formula & symmetry & system & theory & V/N [A^3/atom] \\
\hline
MgCdSeTe & R3m & - & MS0 & 30.7 \\
Hf2V3Pt & R-3m, no. 166 & +0.75% uniaxial strain along [0001] & OFR2 & 16.0 \\